Q: What does DFT (LDA) give for TiTaWMo in Cmm2 (+0.8% biaxial strain in the (010) plane)?
A: The mean density of states in a window of roughly ±0.2 eV centred on E<sub>F</sub> is 1.046 states/eV per atom, the energy relative to the unstrained structure is 1.743 meV per atom and the average in-plane stress (tensile positive) is 2.464 GPa.

Task: estimate the DFT (LDA) result for Al<sub>7</sub>Pt in Cmmm (remark: doubtful: the k-mesh, or the interpolation on it, may be too coarse).
Answer: mean density of states in a window of roughly ±0.2 eV centred on E<sub>F</sub> 0.360 states/eV per atom

Task: estimate the DFT-PBE result for Pd<sub>3</sub>FeB<sub>2</sub> in Fmm2 (remark: not the ground state).
Answer: mean density of states in a window of roughly ±0.2 eV centred on E<sub>F</sub> 0.672 states/eV per atom, degree of spin polarisation around E<sub>F</sub> -41.58 % and largest local magnetic moment (spin contribution) 2.562 Bohr magnetons

Task: estimate the DFT-PBEsol result for PbGe<sub>3</sub> in P-6m2 (using the SnGe<sub>3</sub> cell parameters).
Answer: mean density of states in a window of roughly ±0.2 eV centred on E<sub>F</sub> 0.155 states/eV per atom

Q: What does DFT-PBEsol give for ScMn2Sb2 in P-3m1 (-2.4% biaxial strain in the (0001) plane)?
A: The mean density of states in a window of roughly ±0.2 eV centred on E<sub>F</sub> is 0.884 states/eV per atom, the largest local magnetic moment (spin contribution) is 3.227 Bohr magnetons, the energy relative to the unstrained structure is 7.348 meV per atom and the average in-plane stress (tensile positive) is -1.633 GPa.

Q: What does LAK give for RhCoAl2 in P4/mmm?
A: The mean density of states in a window of roughly ±0.2 eV centred on E<sub>F</sub> is 0.254 states/eV per atom, the avg. Fermi velocity v<sub>F</sub> is 5.269 10⁵ m/s, the degree of spin polarisation around E<sub>F</sub> is 43.18 % and the largest local magnetic moment (spin contribution) is 0.760 Bohr magnetons.

Task: estimate the DFT-PBEsol result for Bi<sub>2</sub>Ag in P6/mmm.
Answer: mean density of states in a window of roughly ±0.2 eV centred on E<sub>F</sub> 0.455 states/eV per atom and avg. Fermi velocity v<sub>F</sub> 9.049 10⁵ m/s

Q: What does DFT-PBE give for MoTaN<sub>2</sub> in P6<sub>3</sub>/mmc?
A: The mean density of states in a window of roughly ±0.2 eV centred on E<sub>F</sub> is 0.337 states/eV per atom.

Task: estimate the DFT (LDA) result for beta-LiAl in Fd-3m (+1.5% biaxial strain in the (001) plane).
Answer: mean density of states in a window of roughly ±0.2 eV centred on E<sub>F</sub> 0.177 states/eV per atom and avg. Fermi velocity v<sub>F</sub> 5.660 10⁵ m/s

Task: estimate the vdW-DF result for Ni2InAl3 in Fmm2.
Answer: mean density of states in a window of roughly ±0.2 eV centred on E<sub>F</sub> 0.412 states/eV per atom

Q: What does DFT-PBE give for Ag6AlSb in Pmm2 (+2% uniaxial strain along [010])?
A: The mean density of states in a window of roughly ±0.2 eV centred on E<sub>F</sub> is 0.279 states/eV per atom, the energy relative to the unstrained structure is 0.497 meV per atom and the uniaxial normal stress (compression negative) is 0.341 GPa.

Task: estimate the DFT (LDA) result for Ti<sub>2</sub>CGe MAX phase in P6<sub>3</sub>/mmc (remark: doubtful).
Answer: mean density of states in a window of roughly ±0.2 eV centred on E<sub>F</sub> 0.415 states/eV per atom

Task: estimate the PW91 result for VWN2 in R-3m (on the lattice of TiWN2).
Answer: mean density of states in a window of roughly ±0.2 eV centred on E<sub>F</sub> 0.920 states/eV per atom, avg. Fermi velocity v<sub>F</sub> 3.577 10⁵ m/s, degree of spin polarisation around E<sub>F</sub> 42.93 % and largest local magnetic moment (spin contribution) 1.169 Bohr magnetons

Q: What does DFT-PBEsol give for NiPt<sub>3</sub>Ge<sub>2</sub>Si<sub>2</sub> in Pm ((001)-plane biaxial strain: +2.4%)?
A: The mean density of states in a window of roughly ±0.2 eV centred on E<sub>F</sub> is 0.274 states/eV per atom.

Q: What does DFT-PBEsol give for SnPdCoTi in F-43m (at 15 gigapascals)?
A: The mean density of states in a window of roughly ±0.2 eV centred on E<sub>F</sub> is 0.909 states/eV per atom and the avg. Fermi velocity v<sub>F</sub> is 2.337 10⁵ m/s.

Task: estimate the DFT (LDA) result for Ge3C in P63mc.
Answer: mean density of states in a window of roughly ±0.2 eV centred on E<sub>F</sub> 0.177 states/eV per atom

Task: estimate the DFT (r2SCAN) result for ReMoTe<sub>4</sub> in P-6m2.
Answer: mean density of states in a window of roughly ±0.2 eV centred on E<sub>F</sub> 0.571 states/eV per atom

Q: What does optB88-vdW give for NbTa<sub>5</sub> in Pmmm (using the Zr<sub>5</sub>Nb cell parameters)?
A: The mean density of states in a window of roughly ±0.2 eV centred on E<sub>F</sub> is 1.640 states/eV per atom.

Task: estimate the DFT (LDA) result for cobalt monoboride (CoB) in Pnma ((001)-plane biaxial strain: +1.6%) (remark: doubtful).
Answer: mean density of states in a window of roughly ±0.2 eV centred on E<sub>F</sub> 0.192 states/eV per atom

Q: What does vdW-DF-C09 give for a 2D sheet of copper diiodide (CuI<sub>2</sub>)?
A: The mean density of states in a window of roughly ±0.2 eV centred on E<sub>F</sub> is 0.744 states/eV per atom.

Q: What does MS2 give for VTiO<sub>4</sub> in Cmmm (using the TiNbO<sub>4</sub> cell parameters)?
A: The mean density of states in a window of roughly ±0.2 eV centred on E<sub>F</sub> is 0.229 states/eV per atom, the degree of spin polarisation around E<sub>F</sub> is 100 % and the largest local magnetic moment (spin contribution) is 1.100 Bohr magnetons.

Task: estimate the DFT-PBEsol result for Ga<sub>2</sub>Mn<sub>3</sub>Lu<sub>3</sub>Si in P-6 ((0001)-plane biaxial strain: -3%).
Answer: mean density of states in a window of roughly ±0.2 eV centred on E<sub>F</sub> 0.902 states/eV per atom, degree of spin polarisation around E<sub>F</sub> -22.66 %, largest local magnetic moment (spin contribution) 2.405 Bohr magnetons, energy relative to the unstrained structure 11.86 meV per atom and average in-plane stress (tensile positive) -3.651 GPa

Q: What does DFT-PBEsol give for ZrN in P63/mmc?
A: The mean density of states in a window of roughly ±0.2 eV centred on E<sub>F</sub> is 0.266 states/eV per atom, the avg. Fermi velocity v<sub>F</sub> is 4.945 10⁵ m/s, the modulus of rigidity (Hill average) is 157.3 GPa, the VRH-averaged elastic modulus E is 394.1 GPa, the stiffness matrix element C11 is 505.0 GPa and the stiffness matrix element C12 is 148.0 GPa.
As measured, ZrN (fcc, Fm-3m) has a Young's modulus of 510 GPa. As measured, ZrN (rock salt, Fm-3m) has a shear modulus of 153 GPa (average shear modulus).

Q: What does DFT-PBEsol give for a sheet of NdLaBr4 (+6% biaxial strain in its plane) (remark: doubtful)?
A: The mean density of states in a window of roughly ±0.2 eV centred on E<sub>F</sub> is 0.972 states/eV per atom and the degree of spin polarisation around E<sub>F</sub> is 79.48 %.

Task: estimate the SCAN result for GeSi6C in Pm.
Answer: mean density of states in a window of roughly ±0.2 eV centred on E<sub>F</sub> 0.065 states/eV per atom

Task: estimate the DFT-PBEsol result for Mg<sub>2</sub>Ce Laves phase.
Answer: mean density of states in a window of roughly ±0.2 eV centred on E<sub>F</sub> 2.843 states/eV per atom, degree of spin polarisation around E<sub>F</sub> 65.73 % and largest local magnetic moment (spin contribution) 0.865 Bohr magnetons

Q: What does rSCAN give for C11b moly disilicide (uniaxial [110] strain of +1.6%)?
A: The mean density of states in a window of roughly ±0.2 eV centred on E<sub>F</sub> is 0.071 states/eV per atom.

Q: What does WC give for D019 InTi<sub>3</sub> in P6<sub>3</sub>/mmc (remark: doubtful)?
A: The mean density of states in a window of roughly ±0.2 eV centred on E<sub>F</sub> is 0.882 states/eV per atom.

Q: What does DFT (LDA) give for Mo<sub>2</sub>TiZrSi<sub>4</sub> in Pmm2 (uniaxial [001] strain of -2%)?
A: The mean density of states in a window of roughly ±0.2 eV centred on E<sub>F</sub> is 0.579 states/eV per atom.

Task: estimate the DFT-PBE result for V3Ni in Pm-3n.
Answer: mean density of states in a window of roughly ±0.2 eV centred on E<sub>F</sub> 1.363 states/eV per atom

Q: What does DFT (LDA) give for B11 ZrAg in P4/nmm?
A: The mean density of states in a window of roughly ±0.2 eV centred on E<sub>F</sub> is 0.543 states/eV per atom, the avg. Fermi velocity v<sub>F</sub> is 5.154 10⁵ m/s, the modulus of rigidity (Hill average) is 58.31 GPa, the VRH-averaged elastic modulus E is 153.1 GPa, the stiffness matrix element C11 is 181.2 GPa and the stiffness matrix element C12 is 116.4 GPa.

Q: What does DFT (r2SCAN) give for NiIrSi<sub>2</sub> in Pmm2?
A: The mean density of states in a window of roughly ±0.2 eV centred on E<sub>F</sub> is 0.269 states/eV per atom and the avg. Fermi velocity v<sub>F</sub> is 5.678 10⁵ m/s.